Simulation summary

We ran PET-OMAD-S (machine-learned potential) on a tetragonal Ru2IrSi3(1 1 0) slab (P4/mmm) (film thickness 4.2 Å) and found that its surface energy per unit area is 1.55 J/m2. When a neutral missing Ir atom (v_Ir) (14-fold site) in tetragonal Sc2Ir5P2 (P4/mmm) (36-site supercell) is calculated with PBEsol, the DOS near E_F (about ±0.4 eV) is 0.378 states/eV per atom. When a neutral missing Y atom (v_Y) in orthorhombic LaYAl2O6 (Imm2) (40-site supercell) is calculated with r²SCAN, the mean radial displacement of the defect's first coordination shell (positive outward) is 0.199 Å and the largest displacement of a host atom is 0.247 Å. When a tetragonal La4CoBi2(1 0 0) slab (I4/mmm) (film thickness 7.4 Å) is calculated with PBEsol, the DOS near E_F (about ±0.2 eV) is 1.088 states/eV per atom. We ran HISS on the (010) surface of Zr4ZnIn (C2/m) (7.8 Å film) (remark: doubtful: it includes the strain energy of another functional's geometry) and found that its surface energy per unit area is 1.70 J/m2. When an orthorhombic Mo3Ag(0 1 0) slab (Cmmm) (film thickness 8.7 Å) is calculated with HSE06 (remark: doubtful: it includes the strain energy of another functional's geometry), the surface energy per unit area is 2.21 J/m2. We ran optB88-vdW on a trigonal Hf2TiSiC4(11-20) slab (P3m1) (film thickness 8.5 Å) and found that its electron affinity is 2.77 eV. When rhombohedral Zn7S4Se3 (R3m) is calculated with HSEsol, the calculated largest E_g near the Fermi energy is 2.566 eV and the calculated ε(lowest unoccupied) − ε(highest occupied) is 2.566 eV. We ran r²SCAN on a neutral missing Cd atom (v_Cd) in orthorhombic MgCdZnSe3 (Imm2) (30-site supercell) and found that its total magnetization of the cell is 2 μ_B and its maximum site-projected spin moment is 0.221 μ_B. We ran PBEsol on a W-on-In substitution (W_In) in rock-salt indium phosphide (Fm-3m) (12.5% W substitution) and found that its DOS near E_F (about ±0.4 eV) is 0.450 states/eV per atom. We ran PBEsol on orthorhombic Zr4V8W4CN7 (Fmm2) and found that its DOS near E_F (about ±0.4 eV) is 0.500 states/eV per atom and its mixing enthalpy with respect to Pmma ZrV2WN2 and Pmma ZrV2WC2 is 4.174 meV per atom. When an orthorhombic Pt4Pd5Zn(1 1 0) slab (Pmmm) (film thickness 6.7 Å) is calculated with PET-MAD-S 1.6 (machine-learned potential), the surface energy per unit area is 1.61 J/m2. We ran r²SCAN on monoclinic Mn4Co4SiGe3 (Pm) and found that its total magnetic moment per atom is 1.33 μ_B/atom. We ran r²SCAN+D3(BJ)-ATM on a neutral Ne interstitial defect (Ne_i) in tetragonal Cs2V5O13 (I4mm) (40-site supercell) and found that its calculated largest E_g near the Fermi energy is 1.935 eV and its calculated ε(lowest unoccupied) − ε(highest occupied) is 0.667 eV. When a monoclinic Hf2Ta3Si4(1 0 0) slab (P2_1/c) (film thickness 12.8 Å) is calculated with r²SCAN, the surface energy per unit area is 2.01 J/m2. We ran PET-OMAD-S (machine-learned potential) on orthorhombic TaCo (Cmcm) and found that its average volume per atom is 13.7 Å^3/atom.